Computed values

trigonal Cd2Hg2S3Se [No. 156], (11-20) surface plane, 8.5 Å film by DFT-PBE → ionisation energy 5.84 eV
GeSb2Se4, 2D sheet by DFT-PBE (remark: doubtful) → ionisation energy 4.79 eV
orthorhombic LiInSe2 [No. 33], (010) surface plane, 8.6 Å film by PBE0@PBE → ionisation energy 7.06 eV
orthorhombic CdCl2 [No. 58], (001) surface plane, 5.8 Å film by DFT-PBEsol → ionisation energy 7.29 eV